Calculated properties

- Al4Pd3AgCa2 [P-4m2], keeping the Sr2AgPd3Al4 lattice: LDA average DOS within approximately ±0.2 eV of the Fermi level 0.507 states/eV per atom
- Al4Fe5Cr [P4/mmm]: PBEsol (remark: doubtful) average DOS within approximately ±0.2 eV of the Fermi level 1.009 states/eV per atom, DOS spin polarization near EF -51.01 %
- CrAu4Mg3 [I4/mmm]: r2SCAN (remark: not the ground state) average DOS within approximately ±0.2 eV of the Fermi level 0.356 states/eV per atom, DOS spin polarization near EF 13.68 %, largest on-site spin moment 3.908 Bohr magnetons
- Co4Mn2SiGe [P4/mmm], (001) plane strained biaxially by +2%: WC average DOS within approximately ±0.2 eV of the Fermi level 0.322 states/eV per atom, DOS spin polarization near EF 98.60 %, largest on-site spin moment 3.001 Bohr magnetons
- Al6Cu2CoRu [P3m1]: LAK average DOS within approximately ±0.2 eV of the Fermi level 0.344 states/eV per atom
- Sc4Sb3Se [Cmmm], (001)-plane biaxial strain: +1%, cell clamped out of plane: r2SCAN average DOS within approximately ±0.2 eV of the Fermi level 0.306 states/eV per atom, strain energy 2.381 meV per atom, average in-plane stress (σxx + σyy)/2 (tensile > 0) 1.645 GPa
- InSc2S [R-3m]: r2SCAN average DOS within approximately ±0.2 eV of the Fermi level 0.478 states/eV per atom, mean carrier speed at the Fermi energy 4.397 10⁵ m/s
- InAgSr6 [I4/mmm], uniaxial [110] strain of +0.75%: AM05 average DOS within approximately ±0.2 eV of the Fermi level 0.938 states/eV per atom
- Ta2Nb2VN5 [P-6m2]: WC average DOS within approximately ±0.2 eV of the Fermi level 0.099 states/eV per atom
- GaW2C [P6_3/mmc]: optB88-vdW average DOS within approximately ±0.2 eV of the Fermi level 0.531 states/eV per atom
- Li2IrCd [I4/mmm]: SG4 (remark: doubtful) average DOS within approximately ±0.2 eV of the Fermi level 0.386 states/eV per atom, mean carrier speed at the Fermi energy 5.630 10⁵ m/s
- NbV2Ge [Ama2]: r2SCAN+D3(BJ) average DOS within approximately ±0.2 eV of the Fermi level 1.214 states/eV per atom